Crystal  Space group  Case  Functional  Remark  Result
rhombohedral ZnAlPS (11-20) surface  R3m  13.4 Å thin film  PET-MAD-S 1.6+D3(BJ) (machine-learned potential)  -  specific surface energy 0.94 J m⁻²
wolframite-type MgMoO<sub>4</sub>  -  Hf<sub>Mg</sub> defect, on 1 of 4 sublattice sites  PBEsol+DMFT  -  largest lasting magnetic moment of any d shell in the paramagnetic regime 0.787 Bohr magnetons; instantaneous d-shell moment (maximum over sites) 1.630 Bohr magnetons
monoclinic Na<sub>2</sub>AlScTeSe<sub>3</sub>  C2/m  -  PET-OMat-S (machine-learned potential)  -  incompressibility 40 GPa
CsCaBr3  Cmcm  -  HISS  -  calculated bandgap energy 6.15 eV
Hf2Rh2In  P4/mbm  (101) surface, 10.3 Å film  PET-MAD-S 1.6 (machine-learned potential)  -  specific surface energy 1.93 J m⁻²
YTaN2  Pnma  -  TASK  -  DOS within ~0.4 eV of E<sub>F</sub> 0.148 states/eV per atom
B2 RuAl  Pm-3m  -  rev-vdW-DF2  -  DOS within ~0.4 eV of E<sub>F</sub> 0.767 states/eV per atom
tetragonal Fe<sub>3</sub>Co<sub>4</sub>Al  P4/mmm  Zn<sub>Co</sub> defect, on 1 of 16 sublattice sites  PBEsol+DMFT  -  largest lasting magnetic moment of any d shell in the paramagnetic regime 2.457 Bohr magnetons; instantaneous d-shell moment (maximum over sites) 2.705 Bohr magnetons
Hg4ZnSe4Te  Imm2  -  GGA-PBEsol  -  V/N 28.7 Å3/atom
Ga2Al  P4/mmm  -  LDA  -  DOS within ~0.2 eV of E<sub>F</sub> 0.410 states/eV per atom; mean magnitude of the group velocity on the Fermi surface 11.09 10⁵ m/s
orthorhombic BaMnZnSe<sub>3</sub>  Cmcm  -  EV93  not the ground state  maximum spin magnetic moment on a single atom 4.396 Bohr magnetons
A15 Nb<sub>3</sub>Si  -  As<sub>Si</sub> defect, on 1 of 8 sublattice sites  SG4  doubtful: it includes the strain energy of another functional's geometry  substitution energy E<sub>sub</sub> 0.02 eV